Simulation summary

With PBEsol, we obtain for triclinic Cd4 S1 Se2 Te1 (P1, #1) (P1 ordering, 60% unlike pairs) (remark: doubtful: it relaxed to a cell whose proportions differ from the given one's by over 8%) a total-energy difference E − E(ordered Cm) of -3.903 meV atom⁻¹.

Calculations on triclinic Hf1 S2 Se2 Zr1 (P1, #1) with rVV10 yield a total-energy difference E − E(ordered Cm) of 0.015 meV atom⁻¹.

With r2SCAN+D3(BJ), we obtain for Sb4O2S2TeSe (P-1) (P-1 order with 67% unlike pairs) a total-energy difference E − E(ordered Cm) of 2.210 meV atom⁻¹.

With MACE-MPA-0 (machine-learned potential), we obtain for triclinic Hg1 Li2 Se3 Si1 Te1 (P1, #1) (P1 ordering, 67% unlike pairs) a total-energy difference E − E(ordered Cm) of -7.751 meV atom⁻¹.

Calculations on monoclinic Ag2 Cd1 Ge1 S3 Te1 (Pm, #6) with optB88-vdW (remark: doubtful: it includes the strain energy of another functional's geometry) yield a total-energy difference E − E(ordered Cm) of 5.572 meV atom⁻¹.

With mBEEF, we obtain for orthorhombic Ag2 Ba1 S3 Se1 Si1 (Cmm2, #35) (remark: doubtful: it includes the strain energy of another functional's geometry) a total-energy difference E − E(ordered Cm) of 1.565 meV atom⁻¹.

Calculations on monoclinic Ni1 Pd1 Pt10 (C2/m, #12) with PBEsol (remark: doubtful: the cells may differ in a second way, such as a distortion that only some of them made, so their differences needn't come from the stated change) yield a total-energy difference E − E(ordered Cm) of -34.53 meV atom⁻¹.

Calculations on triclinic Al1 Ga3 In2 Se6 (P-1, #2) (P-1 ordering, 40% unlike pairs) with HSE06+D3(BJ) (remark: doubtful: it includes the strain energy of another functional's geometry) yield a total-energy difference E − E(ordered Cm) of 1.887 meV atom⁻¹.

Calculations on orthorhombic Cu2 Li1 S3 Se1 Ta1 (Ima2, #46) with PBEsol yield a total-energy difference E − E(ordered Cm) of 1.498 meV atom⁻¹.

Calculations on K2CdGeSe3S (Cmm2) with r2SCAN yield a total-energy difference E − E(ordered Cm) of 0.369 meV atom⁻¹.

With MACE-MPA-0 (machine-learned potential), we obtain for triclinic Au3 In2 Ni2 Pd2 (P1, #1) (P1 ordering) a total-energy difference E − E(ordered Cm) of -8.932 meV atom⁻¹.

Calculations on HfZr3Si8 (Cm) (Imm2 order) with r2SCAN+D3(BJ)-ATM (remark: doubtful: it includes the strain energy of another functional's geometry) yield a total-energy difference E − E(ordered Cm) of -0.063 meV atom⁻¹.

Calculations on monoclinic ordered GaSe0.25S0.75 (C2/m, #12) (C2/m ordering, 44% unlike pairs) with rev-vdW-DF2 yield a total-energy difference E − E(ordered Cm) of -1.219 meV atom⁻¹.

With HSE06, we obtain for orthorhombic As1 Cu3 S3 Se1 (Aem2, #39) (remark: doubtful: it includes the strain energy of another functional's geometry) a total-energy difference E − E(ordered Cm) of 0.936 meV atom⁻¹.

Calculations on monoclinic Be1 Se2 Zn1 (Pm, #6) with r2SCAN yield a total-energy difference E − E(ordered Cm) of 7.473 meV atom⁻¹.

Calculations on orthorhombic Ag2 Ge1 Se3 Te1 Zn1 (Amm2, #38) with WC (remark: doubtful: it includes the strain energy of another functional's geometry) yield a total-energy difference E − E(ordered Cm) of 27.93 meV atom⁻¹.

With r2SCAN, we obtain for Sr2BiSbO2S3 (P-1) (P-1 order with 60% unlike pairs) a total-energy difference E − E(ordered Cm) of -2.378 meV atom⁻¹.

Calculations on triclinic Ca1 O4 Zn3 (P1, #1) (P1 ordering, 42% unlike pairs) with vdW-DF (remark: doubtful: a label or description may not fit the structure that was computed) yield a total-energy difference E − E(ordered Cm) of 0.012 meV atom⁻¹.

Calculations on monoclinic ordered Al0.25In0.75Se (Cm, #8) (P1 ordering, 0% unlike pairs) with PBEsol+D3(BJ) (remark: doubtful: it includes the strain energy of another functional's geometry) yield a total-energy difference E − E(ordered Cm) of 7.072 meV atom⁻¹.

With r2SCAN, we obtain for rhombohedral Ag3 Au1 Ca1 In2 Mg1 (R3m, #160) (R3m ordering, 17% unlike pairs) (remark: doubtful: it includes the strain energy of another functional's geometry) a total-energy difference E − E(ordered Cm) of -10.59 meV atom⁻¹.

With PBEsol, we obtain for triclinic N2 S1 Se1 Te1 Y4 (P-1, #2) (P-1 ordering, 60% unlike pairs) a total-energy difference E − E(ordered Cm) of 5.685 meV atom⁻¹.

Calculations on ZrTi3B2 (P1) (P1 order with 41% unlike pairs) with PET-OMat-S (machine-learned potential) yield a total-energy difference E − E(ordered Cm) of -4.592 meV atom⁻¹.

With HSE06, we obtain for triclinic Ge3 S3 Se1 Sn3 Te2 (P1, #1) (P1 ordering, 50% unlike pairs) (remark: doubtful: it includes the strain energy of another functional's geometry) a total-energy difference E − E(ordered Cm) of -1.803 meV atom⁻¹.

Calculations on Si2SSe3 (C2/m) (C2/m order with 0% unlike pairs) with PET-MAD-S 1.6+D3(BJ) (machine-learned potential) yield a total-energy difference E − E(ordered Cm) of -1.223 meV atom⁻¹.